Calculated properties

- rhombohedral lithium barium magnesium silicide (Li₂BaMg₂Si₂) (space group R-3m), r2SCAN-optimized geometry: r2SCAN + Boltzmann transport with a constant mean free path (remark: this method missed its lab check; its Fermi surface is small, so slight doping could change this greatly; it has a gap, or nearly one, in some functional, so may be no metal; the bands' parts of the mean Hall coefficient nearly cancel, so unequal scattering could change even its sign) ordinary Hall coefficient R0 at 295 K in a weak field parallel to a (negative for electron-like carriers) -144 ×10⁻¹⁰ m³/C, low-field ordinary Hall coefficient RH at 295 K for B ∥ c 100 ×10⁻¹⁰ m³/C, low-field ordinary Hall constant at 295 K, averaged over field directions (positive if hole-like) -62.6 ×10⁻¹⁰ m³/C
- YCuSi (space group P63/mmc), r2SCAN structure: r2SCAN + spin-orbit coupling + Boltzmann transport with a constant mean free path (remark: the same calculation in r2SCAN missed its lab check; the mean Hall coefficient's sign depends on the scattering that is assumed) ordinary Hall coefficient R0 at 295 K in a weak field parallel to a (negative for electron-like carriers) -7.24 ×10⁻¹⁰ m³/C, low-field ordinary Hall coefficient RH at 295 K for B ∥ c -5.09 ×10⁻¹⁰ m³/C, low-field ordinary Hall constant at 295 K, averaged over field directions (positive if hole-like) -6.52 ×10⁻¹⁰ m³/C
- hexagonal YZnGa intermetallic (space group P6₃/mmc), r2SCAN-optimized geometry: LAK + Boltzmann transport with a constant relaxation time (remark: the same calculation in r2SCAN missed its lab check on Hall coefficients for a constant mean free path; a component's sign depends on the scattering that is assumed) ordinary Hall coefficient R0 at 295 K in a weak field parallel to a (negative for electron-like carriers) 2.23 ×10⁻¹⁰ m³/C, low-field ordinary Hall coefficient RH at 295 K for B ∥ c 3.88 ×10⁻¹⁰ m³/C, low-field ordinary Hall constant at 295 K, averaged over field directions (positive if hole-like) 2.78 ×10⁻¹⁰ m³/C
- hexagonal calcium zinc germanide (CaZnGe) (space group P6₃/mmc), r2SCAN-optimized geometry: LAK + Boltzmann transport with a constant mean free path (remark: the same calculation in r2SCAN missed its lab check; its Fermi surface is small, so slight doping could change this greatly; the mean Hall coefficient's sign depends on the scattering that is assumed) ordinary Hall coefficient R0 at 295 K in a weak field parallel to a (negative for electron-like carriers) -130 ×10⁻¹⁰ m³/C, low-field ordinary Hall coefficient RH at 295 K for B ∥ c 123 ×10⁻¹⁰ m³/C, low-field ordinary Hall constant at 295 K, averaged over field directions (positive if hole-like) -45.8 ×10⁻¹⁰ m³/C
- tetragonal Ir₅Sn₇ intermetallic (space group I4mm), r2SCAN-optimized geometry: HSE06 + Boltzmann transport with a constant relaxation time (remark: the same calculation in r2SCAN missed its lab check on Hall coefficients for a constant mean free path) ordinary Hall coefficient R0 at 295 K in a weak field parallel to a (negative for electron-like carriers) 13.6 ×10⁻¹⁰ m³/C, low-field ordinary Hall coefficient RH at 295 K for B ∥ c 12.9 ×10⁻¹⁰ m³/C, low-field ordinary Hall constant at 295 K, averaged over field directions (positive if hole-like) 13.4 ×10⁻¹⁰ m³/C
- La3Ga (space group Pm-3m), r2SCAN structure: LAK + Boltzmann transport with a constant mean free path (remark: the same calculation in r2SCAN missed its lab check; the lattice has imaginary phonons at 295 K in one or more functionals) 295 K ordinary Hall coeff. (low field, − for electrons, + for holes) -1.49 ×10⁻¹⁰ m³/C
- tetragonal titanium copper phosphide (TiCu₂P) (space group I4₁/amd), r2SCAN-optimized geometry: r2SCAN + Boltzmann transport with a constant relaxation time (remark: this method missed its lab check on Hall coefficients for a constant mean free path; the mean Hall coefficient's sign depends on the scattering that is assumed) ordinary Hall coefficient R0 at 295 K in a weak field parallel to a (negative for electron-like carriers) 1.24 ×10⁻¹⁰ m³/C, low-field ordinary Hall coefficient RH at 295 K for B ∥ c -0.456 ×10⁻¹⁰ m³/C, low-field ordinary Hall constant at 295 K, averaged over field directions (positive if hole-like) 0.671 ×10⁻¹⁰ m³/C
- orthorhombic sodium iridium oxide (NaIrO₃) (space group Cmcm), structure optimized with r2SCAN, axes chosen so that b > c > a: r2SCAN + spin-orbit coupling + Boltzmann transport with a constant mean free path (remark: the same calculation in r2SCAN missed its lab check; so anisotropic that a polycrystal's value can lie far from the mean; numerically unsure, as it hardly conducts in one direction) ordinary Hall coefficient R0 at 295 K in a weak field parallel to a (negative for electron-like carriers) -5.20 ×10⁻¹⁰ m³/C, low-field Hall coefficient R0 for H ∥ b at T = 295 K -1.85 ×10⁻¹⁰ m³/C, low-field ordinary Hall coefficient RH at 295 K for B ∥ c -0.639 ×10⁻¹⁰ m³/C, low-field ordinary Hall constant at 295 K, averaged over field directions (positive if hole-like) -2.56 ×10⁻¹⁰ m³/C